Task: estimate the TPSS result for PdLi$_{5}$ in P-62m, No. 189.
Answer: formation enthalpy -0.14 eV atom⁻¹

Task: estimate the DFT (PBEsol) result for TaAs$_{2}$ (tantalum diarsenide) in P6$_{4}$22, No. 181.
Answer: lowest Γ-point phonon frequency excluding acoustic modes (imaginary reported as negative) 67.07 1/cm